Computed values

MACE-MPA-0 (machine-learned potential) gives Ba3La4O9 [R-3] a lowest optical phonon at the zone centre (negative if imaginary) of -182.0 cm⁻¹.
PET-OMAD-S (machine-learned potential) gives In₄Ga₃Sb₂As₅ [R3m] a volume of 27.5 Å³ per atom.
SOGGA gives LuIn₃GaN₅ [R3m] (remark: doubtful: the gap is so narrow that the bands may be inverted) a hole mass (harmonic mean over directions) of 0.472 m_e.
PET-MAD-S 1.6+D3(BJ) (machine-learned potential) predicts that SrMgZn2F8 [Cmmm] has a volume of 12.9 Å³ per atom.
PET-OMAD-S (machine-learned potential) gives AlNi₂ [I4/mmm] a volume of 11.2 Å³ per atom.
RPA@r2SCAN gives cadmium tin nitride (CdSnN₂) [R3̄m] an energy of formation of 0.23 eV per atom.
MS-B86bl gives AlNiP [P6₃/mmc] a density of states within about 0.2 eV of the Fermi level of 0.457 states/eV per atom.
r2SCAN predicts that MnFe₃ [Pm3̄m] (remark: doubtful) has an energy of formation of 0.67 eV per atom.